First-principles data

Calculations on Ru3Ir (Pmm2) with GGA-PBEsol yield an electron-phonon coupling constant λ of 0.406 and an electrons' mean free path at 300 K of 8.095 nm. With r²SCAN, we obtain for Ti3Ru4Cu (Pmmm) an electron-phonon coupling constant λ of 0.395 and an electrons' mean free path at 300 K of 6.538 nm. With r²SCAN, we obtain for gamma2′-AuCd an electron-phonon coupling constant λ of 0.475 and an electrons' mean free path at 300 K of 12.84 nm. With r²SCAN, we obtain for NiPdSb (F-43m, no. 216) an electron-phonon coupling constant λ of 0.431 and an electrons' mean free path at 300 K of 7.602 nm. With GGA-PBEsol, we obtain for B₄V₃Zr (Pmm2, no. 25) (in the ZrTa₃B₄ lattice) an electron-phonon coupling constant λ of 0.320 and an electrons' mean free path at 300 K of 4.877 nm. Calculations on CrB-type SiY with r²SCAN yield an electron-phonon coupling constant λ of 0.265 and an electrons' mean free path at 300 K of 8.300 nm. Calculations on S₄ScZn₃ (Cmmm, no. 65) with GGA-PBEsol yield an electron-phonon coupling constant λ of 0.314 and an electrons' mean free path at 300 K of 8.005 nm. Calculations on Mo₃NbW₂ (Amm2, no. 38) with r²SCAN yield an electron-phonon coupling constant λ of 0.266 and an electrons' mean free path at 300 K of 18.27 nm. With r²SCAN, we obtain for ordered LaGe₀.₅Si₀.₅ (Amm2, no. 38) an electron-phonon coupling constant λ of 0.495 and an electrons' mean free path at 300 K of 3.197 nm. With r²SCAN, we obtain for ordered W₁.₅Mo₁.₅Al (Pmm2, no. 25) an electron-phonon coupling constant λ of 0.380 and an electrons' mean free path at 300 K of 6.400 nm. Calculations on CoO₂Pt (R-3m, no. 166) (+2.25% [0001]/[11-20] shear strain) with GGA-PBEsol yield an electron-phonon coupling constant λ of 0.075 and an electrons' mean free path at 300 K of 54.23 nm. Calculations on Ti2TaGeSi5 (C2) with r²SCAN yield an electron-phonon coupling constant λ of 0.261 and an electrons' mean free path at 300 K of 14.56 nm. With GGA-PBEsol, we obtain for Li2PdAl (F-43m) (on the lattice of Li2AgAl) an electron-phonon coupling constant λ of 0.401 and an electrons' mean free path at 300 K of 10.10 nm. With r²SCAN, we obtain for NiPZr₂ (Amm2, no. 38) an electron-phonon coupling constant λ of 0.550 and an electrons' mean free path at 300 K of 2.454 nm. Calculations on ordered Hf₀.₅Zr₀.₅C (Pmmn, no. 59) with r²SCAN yield an electron-phonon coupling constant λ of 0.194 and an electrons' mean free path at 300 K of 21.87 nm. With r²SCAN, we obtain for NTi₂ (Cmcm, no. 63) an electron-phonon coupling constant λ of 0.262 and an electrons' mean free path at 300 K of 8.786 nm. With r²SCAN, we obtain for CuIn₃Sr₂ (Cm, no. 8) an electron-phonon coupling constant λ of 0.623 and an electrons' mean free path at 300 K of 4.716 nm. Calculations on HfSi (Cmcm) (on the lattice of TiSi) with GGA-PBEsol yield an electron-phonon coupling constant λ of 0.132 and an electrons' mean free path at 300 K of 30.26 nm. With r²SCAN, we obtain for CN₃Nb₂W₂ (Amm2, no. 38) (in the Ta₂Nb₂CN₃ lattice) an electron-phonon coupling constant λ of 0.290 and an electrons' mean free path at 300 K of 10.90 nm. With r²SCAN, we obtain for B₄Ca₂Pt₂Rh₃ (Fmmm, no. 69) an electron-phonon coupling constant λ of 0.386 and an electrons' mean free path at 300 K of 6.067 nm. With r²SCAN, we obtain for Ir₂PtRh (Pmm2, no. 25) an electron-phonon coupling constant λ of 0.385 and an electrons' mean free path at 300 K of 7.422 nm. Calculations on LaNi4Ge (Cmmm) with r²SCAN yield an electron-phonon coupling constant λ of 0.379 and an electrons' mean free path at 300 K of 4.621 nm. With r²SCAN, we obtain for CdNi₄Sc (F-43m, no. 216) (in the ScNi₄Zn lattice) an electron-phonon coupling constant λ of 0.140 and an electrons' mean free path at 300 K of 11.56 nm. Calculations on AlV₆Zn (Amm2, no. 38) with r²SCAN yield an electron-phonon coupling constant λ of 0.635 and an electrons' mean free path at 300 K of 1.705 nm. With GGA-PBEsol, we obtain for Ba₂O₆SbZn (Fm-3m, no. 225) (in the Ba₂MgSbO₆ lattice) (remark: doubtful) an electron-phonon coupling constant λ of 0.400 and an electrons' mean free path at 300 K of 1.916 nm. Calculations on h-Al₂Ti with r²SCAN yield an electron-phonon coupling constant λ of 0.178 and an electrons' mean free path at 300 K of 12.30 nm. Calculations on NbPt (Pmma) with r²SCAN yield an electron-phonon coupling constant λ of 0.511 and an electrons' mean free path at 300 K of 5.636 nm. With GGA-PBEsol, we obtain for HfTaW4 (Cmmm) (on the lattice of TiTaW4) an electron-phonon coupling constant λ of 0.219 and an electrons' mean free path at 300 K of 18.00 nm. With GGA-PBEsol, we obtain for AgAlInMg (Cm, no. 8) (in the MgAgInGa lattice) an electron-phonon coupling constant λ of 0.306 and an electrons' mean free path at 300 K of 17.12 nm. With r²SCAN, we obtain for IrPd3 (Pm-3m) an electron-phonon coupling constant λ of 0.339 and an electrons' mean free path at 300 K of 8.269 nm. Calculations on MoSi₄V (C2/m, no. 12) (in the TaMoSi₄ lattice) with r²SCAN yield an electron-phonon coupling constant λ of 0.257 and an electrons' mean free path at 300 K of 7.969 nm. With GGA-PBEsol, we obtain for fcc Cu (+5.4% [001]/[110] shear strain) an electron-phonon coupling constant λ of 0.122 and an electrons' mean free path at 300 K of 40.46 nm. Experimentally, unstrained Cu (Fm-3m) has an electron–phonon coupling constant of 0.08 (femtosecond pump-probe reflectivity).